DFT results

| compound | space group | system | method | remark | result |
|---|---|---|---|---|---|
| P42/mnm phase of SnO$_2$ in which hydrogen substitutes for 1.56% of the oxygen atoms (8.6×10²⁰ dopants per cm³) | - | neutral dopants in a periodic supercell, undoped r2SCAN lattice parameters, without SOC | HSE06 on r²SCAN geometries | not checked against measurements | band velocity renormalization v/v$_{undoped}$ at the Fermi surface (corrected for Brillouin-zone folding) 0.87; Fermi-surface spectral weight of the unfolded band 87 %; site-projected band weight on H (Fermi surface) 0.6 %; band weight on replaced host atom (undoped, at FS) 0.7 % |
| loss of one F atom from adsorbed RuF₄ to the surface, forming RuF₃* and F*, on Al-terminated RuAl(100) | - | - | RPBE//rev-vdW-DF2 | further bonds break past the saddle | activation energy (E$_a$) relative to the adsorbed reactant state 0.47 eV |
| bare (110) face of tungsten | - | reaction SiMe3Cl → SiC3H9* + Cl* (SiMe3Cl = chlorotrimethylsilane), 10 Pa gas pressure, 1.13 nm² cell | transition-state theory on rev-vdW-DF2//r²SCAN+rVV10 | this method missed its lab check on sticking probabilities; with estimated vibrations | log10 of the rate constant from the adsorbed state in s⁻¹ at 250 °C 7.4 |
| gaseous RuO(OH)2 | - | name: dihydroxooxoruthenium | CCSD(T)//ωB97X-D3(BJ) | not checked against measurements | anion vertical electron detachment energy (VEDE) 2.26 eV |
| amorphous phase of In-Ga-Zn-O with 4:2:3 cation stoichiometry | - | O atom (bonded to 3 In and 1 Zn at 2.03 to 2.31 Å), pristine, quenched model 1 | r2SCAN meta-GGA | such values missed their lab check; a learned potential made the glass | NQCC C_Q for ¹⁷O 2.70 MHz; η$_Q$ 0.84 |
| diamond cubic Si | Fd-3m | Zn on Si's site next to interstitial Cu, charge 0, spin 1/2, about Cs symmetry, nucleus: Si with 4 Si at 2.35 to 2.36 Å, 3.81 Å from the atom with the most spin, mean of 2 alike | r²SCAN on HSE06 geometries | the isotropic part lacks core polarization | ²⁹Si Fermi contact term -7.80 MHz; anisotropic ²⁹Si hyperfine constant b (A∥ = a + 2b) -2.43 MHz |
| corundum (Al$_2$O$_3$) | - | barium dopant on an aluminum site (Ba$_{Al}$) | DD-RSH-CAM | a charge may not be stable; a lower state may be missing; a further charge may be stable; this method missed its lab check | highest stable charge state 3 e |
| amorphous In-Ga-O with In:Ga = 2:1 | - | In atom (neighbours O at 2.06, 2.08, 2.11, 2.15 and 2.44 Å; nearest metal In at 3.26 Å; 5.48 Å from the defect) at an O vacancy holding one H (charge 0; as H on metal; the missing O was bonded to 2 In and 1 Ga; nearest metals Ga at 1.9 Å, In at 2.2 Å, In at 2.3 Å, In at 3.4 Å and In at 3.5 Å) | HSE06 on r²SCAN geometries | not checked against measurements; a learned potential made the glass; this method's Ga and In couplings were 30 to 70% too small in two measured radicals; the isotropic part lacks core polarization; this form is never the stable one in HSE06 | Fermi contact term for ¹¹⁵In 69.1 MHz; ¹¹⁵In HFCC (smallest-magnitude principal component) 67.5 MHz; second-strongest principal hyperfine coupling to the indium-115 nucleus 68.0 MHz; A$_{max}$(¹¹⁵In) (hyperfine principal value of largest magnitude) 71.8 MHz |